DFT results

## BaCaZnSb2 [Cmc21, #36], neutral Sb vacancy defect (Vac_Sb) (8-fold site), 30-atom supercell
HSE06 results
computed widest gap near the Fermi level: 0.657 eV
computed gap between filled and empty levels: 0.000 eV

## CdZn5S6 [R3, #146], Te incorporated on the S sublattice (Te_S) (site 4 of 4), 1-in-12 replacement
r2SCAN results
computed widest gap near the Fermi level: 2.199 eV
computed gap between filled and empty levels: 2.199 eV

## Be2Zn3Se5 [R3m, #160], neutral Se vacancy defect (Vac_Se) (site 4 of 5), 40-atom supercell
HISS results
computed widest gap near the Fermi level: 2.033 eV
computed gap between filled and empty levels: 2.033 eV

## Rb2Sn2O3 [R-3m], Bi substituting for Sn, 12.5% Bi
B3LYP results
computed widest gap near the Fermi level: 1.262 eV
computed gap between filled and empty levels: 0.000 eV

## Na4MoN2O2 [P-1, #2], neutral O vacancy defect (Vac_O) (4-fold site), 36-atom supercell
r²SCANh results
computed widest gap near the Fermi level: 2.491 eV
computed gap between filled and empty levels: 2.491 eV

## Ga4BAs5 [I-4], Ge substituting for As (next to 4 Ga), 1 in 15
HSE06 results
computed widest gap near the Fermi level: 1.702 eV
computed gap between filled and empty levels: 0.000 eV

## Hf2N2O [I4/mmm, #139], Se incorporated on the N sublattice (Se_N), 1-in-10 replacement
LAK results
computed widest gap near the Fermi level: 2.304 eV
computed gap between filled and empty levels: 0.000 eV

## NaBaGaF6 [P312, #149], neutral F vacancy defect (Vac_F), 27-atom supercell
HSE06 results
computed widest gap near the Fermi level: 5.168 eV
computed gap between filled and empty levels: 1.850 eV
net spin moment of the cell: 1 μB
largest spin moment on one atom: 0.148 μB